DFT results

SnB₂VO₆ (R3̄) by PBEsol+U => net magnetic moment 0.10 μB per atom
UCoAl4 (P-62m) by PBEsol => net magnetic moment 0.27 μB per atom
La3CeCu2O8 (Amm2) by PBEsol => net magnetic moment 0.00 μB per atom
NaTbSe₂ (R3̄m) by HSE06 => net magnetic moment 1.50 μB per atom